Computed values

Cr1 Ni2 O6 Ta1 (space group R3) by DFT (r2SCAN) => theoretical density 7.259 g/cm³, average nearest-neighbor distance 1.962 Å, a-axis lattice constant 5.044 Å, lattice constant c 13.90 Å, average of the 6 shortest interatomic distances from the Cr site 1.996 Å
MgCd3S2Se2 (space group R-3m) by DFT (r2SCAN) => theoretical density 5.774 g/cm³, average nearest-neighbor distance 2.742 Å, a-axis lattice constant 3.896 Å, lattice constant c 38.31 Å, average of the 6 shortest interatomic distances from the Cd site 2.790 Å
H6 Li3 Ni1 (space group C2/m) by DFT (r2SCAN) => theoretical density 1.817 g/cm³, average nearest-neighbor distance 1.671 Å, a-axis lattice constant 7.790 Å, unit cell dimension b 4.491 Å, lattice constant c 5.172 Å, lattice angle β of the conventional cell 120.2 °
Ag2 Cu1 N1 Te4 (space group I-42m) by DFT (r2SCAN) => theoretical density 6.444 g/cm³, average nearest-neighbor distance 2.438 Å
S3 W1 (space group P-1) by r²SCAN+D3(BJ) => theoretical density 5.982 g/cm³, average nearest-neighbor distance 2.396 Å, a-axis lattice constant 3.121 Å, unit cell dimension b 6.378 Å, lattice constant c 8.063 Å, average of the 8 shortest interatomic distances from the W site 2.514 Å
Co4 Sb3 Sc8 Sn1 (space group Cm) by DFT (PBEsol) => theoretical density 6.052 g/cm³, average nearest-neighbor distance 2.633 Å, a-axis lattice constant 11.35 Å, unit cell dimension b 8.579 Å, lattice constant c 6.756 Å, lattice angle β of the conventional cell 115.8 °
Fe2WCSn (space group P4/mmm) by DFT (r2SCAN) => theoretical density 10.81 g/cm³, average nearest-neighbor distance 2.170 Å, a-axis lattice constant 3.979 Å, lattice constant c 4.136 Å, average of the 2 shortest interatomic distances from the W site 2.068 Å
Ca2 P3 Pt7 Zr1 (space group I-4m2) by DFT (r2SCAN) => theoretical density 12.06 g/cm³, average nearest-neighbor distance 2.540 Å, a-axis lattice constant 4.059 Å, lattice constant c 27.24 Å, average of the 12 shortest interatomic distances from the Zr site 2.861 Å
Bi2 Na1 O6 Ta1 (space group R3), R3-ordered, unlike-pair fraction 46% by hybrid DFT (HSE06) => theoretical density 8.066 g/cm³, average nearest-neighbor distance 2.079 Å, a-axis lattice constant 5.908 Å, lattice constant c 29.33 Å
Ca1 O3 Zr1 (space group Cmcm) by DFT (r2SCAN) => theoretical density 4.530 g/cm³, average nearest-neighbor distance 2.156 Å, a-axis lattice constant 8.029 Å, unit cell dimension b 8.089 Å, lattice constant c 8.096 Å, mean distance between the Ca site and its first-shell neighbors 2.639 Å [experiment: Ca1 O3 Zr1 (perovskite type, Pnma): density 4.621 g/cm³ (X-ray cell volume)]
Cl6 Hg1 K1 Tl1 (space group P312) by hybrid DFT (HSE06) => theoretical density 3.860 g/cm³, average nearest-neighbor distance 2.678 Å, a-axis lattice constant 6.869 Å, lattice constant c 6.915 Å, average of the 6 shortest interatomic distances from the K site 3.206 Å
As1 Nd1 P1 Ru2 (space group I4mm) by DFT (PBEsol) => theoretical density 8.923 g/cm³, average nearest-neighbor distance 2.501 Å, a-axis lattice constant 4.073 Å, average of the 22 shortest interatomic distances from the Nd site 3.418 Å
La2ScAlO6 (space group P-6m2) by hybrid DFT (HSE06) => theoretical density 4.232 g/cm³, average nearest-neighbor distance 2.135 Å, a-axis lattice constant 5.873 Å, lattice constant c 5.857 Å, average of the 6 shortest interatomic distances from the Al site 2.062 Å
Mn1 O6 Pb2 W1 (space group P2_1/c) by DFT (PBEsol) (remark: not the ground state) => theoretical density 9.630 g/cm³, average nearest-neighbor distance 2.070 Å, a-axis lattice constant 5.702 Å, unit cell dimension b 5.666 Å, lattice constant c 9.812 Å, lattice angle β of the conventional cell 125.4 °
Cr2 Cu1 Pt9 (space group I4/mmm), I4/mmm-ordered, unlike-pair fraction 67% by DFT (PBEsol) => theoretical density 18.66 g/cm³, average nearest-neighbor distance 2.714 Å, a-axis lattice constant 5.447 Å, lattice constant c 23.08 Å
Cd1 Ni2 Ta1 (space group P4/mmm) by DFT (r2SCAN) => theoretical density 11.46 g/cm³, average nearest-neighbor distance 2.622 Å, a-axis lattice constant 3.104 Å, lattice constant c 6.174 Å, average of the 8 shortest interatomic distances from the Cd site 2.829 Å
H1 Nb1 S2 (space group R3m) by r²SCAN+D3(BJ) => theoretical density 4.383 g/cm³, average nearest-neighbor distance 2.218 Å, a-axis lattice constant 3.324 Å, lattice constant c 18.77 Å, average of the 3 shortest interatomic distances from the Nb site 1.919 Å
V5Mn4Cu (space group P4/mmm) by DFT (r2SCAN) => theoretical density 7.541 g/cm³, average nearest-neighbor distance 2.470 Å, a-axis lattice constant 2.867 Å, lattice constant c 14.41 Å, mean distance between the V site and its first-shell neighbors 2.618 Å
Cu1 Fe1 Mn8 Ti10 (space group I4/mmm) by DFT (PBEsol) => theoretical density 6.744 g/cm³, average nearest-neighbor distance 2.536 Å, a-axis lattice constant 4.165 Å, lattice constant c 29.45 Å, average of the 8 shortest interatomic distances from the Cu site 2.590 Å
Ca6 O1 Tl2 (space group Fm-3m) by DFT (r2SCAN) => theoretical density 4.520 g/cm³, average nearest-neighbor distance 2.652 Å, a-axis lattice constant 9.924 Å, average of the 12 shortest interatomic distances from the Tl site 3.510 Å
N1 W3 (space group P6_322) by DFT (r2SCAN) => theoretical density 17.67 g/cm³, average nearest-neighbor distance 2.098 Å, a-axis lattice constant 5.088 Å, lattice constant c 4.740 Å, average of the 2 shortest interatomic distances from the W site 2.098 Å
Ni2V2O7 (space group C2/c) by DFT (r2SCAN) (remark: not the ground state) => theoretical density 3.835 g/cm³, average nearest-neighbor distance 1.740 Å, a-axis lattice constant 7.522 Å, unit cell dimension b 8.085 Å, lattice constant c 10.13 Å, lattice angle β of the conventional cell 111.4 °
B4 Nb1 Ta2 (space group Immm) by DFT (PBEsol) => theoretical density 11.56 g/cm³, average nearest-neighbor distance 2.060 Å, a-axis lattice constant 3.125 Å, unit cell dimension b 3.276 Å, lattice constant c 13.98 Å, average of the 6 shortest interatomic distances from the Ta site 2.368 Å
Cu2 Ir3 Pt1 (space group P4mm) by DFT (r2SCAN) => theoretical density 18.29 g/cm³, average nearest-neighbor distance 2.606 Å, a-axis lattice constant 2.733 Å, lattice constant c 10.92 Å, average of the 12 shortest interatomic distances from the Pt site 2.756 Å
Se4 Ti5 (space group I4/m) by DFT (PBEsol) => theoretical density 5.847 g/cm³, average nearest-neighbor distance 2.582 Å, a-axis lattice constant 9.592 Å, lattice constant c 3.428 Å, mean distance between the Ti site and its first-shell neighbors 2.885 Å
Al1 As1 O4 (space group C2) by hybrid DFT (HSE06) => theoretical density 2.904 g/cm³, average nearest-neighbor distance 1.672 Å, a-axis lattice constant 16.05 Å, unit cell dimension b 7.256 Å, lattice constant c 7.296 Å, lattice angle β of the conventional cell 116.8 ° [experiment: Al1 As1 O4 (trigonal, P3121): density 3.25 g/cm³ (298 K)]
Mo1 Nb1 S4 (space group Pmma) by r²SCAN+D3(BJ) => theoretical density 4.692 g/cm³, average nearest-neighbor distance 2.419 Å, a-axis lattice constant 12.16 Å, unit cell dimension b 3.261 Å, lattice constant c 5.657 Å
Ga1 Na1 S2 (space group I-42d) by hybrid DFT (HSE06) => theoretical density 2.822 g/cm³, average nearest-neighbor distance 2.406 Å, a-axis lattice constant 6.288 Å, average of the 4 shortest interatomic distances from the Na site 2.779 Å
Bi2 La1 Mg1 (space group I4/mmm) by DFT (PBEsol) => theoretical density 8.294 g/cm³, average nearest-neighbor distance 3.160 Å, a-axis lattice constant 4.610 Å, lattice constant c 21.90 Å, average of the 12 shortest interatomic distances from the La site 3.540 Å
Al1 Cu1 In2 O5 (space group P3m1) by r²SCAN+rVV10 => theoretical density 6.249 g/cm³, average nearest-neighbor distance 2.043 Å, a-axis lattice constant 3.186 Å, lattice constant c 12.10 Å, average of the 3 shortest interatomic distances from the In site 2.037 Å
Cr2 N1 (space group P4_2/mnm) by DFT (r2SCAN) => theoretical density 6.777 g/cm³, average nearest-neighbor distance 1.882 Å, a-axis lattice constant 4.592 Å, lattice constant c 2.742 Å, average of the 3 shortest interatomic distances from the Cr site 1.917 Å [experiment: Cr2 N1 (hexagonal, P-31m): density 6.51 g/cm³ (theoretical)]
Ge1 Lu1 (space group Cmcm) by DFT (r2SCAN) => theoretical density 9.810 g/cm³, average nearest-neighbor distance 2.769 Å, a-axis lattice constant 4.137 Å, unit cell dimension b 10.45 Å, lattice constant c 3.878 Å, average of the 7 shortest interatomic distances from the Lu site 2.953 Å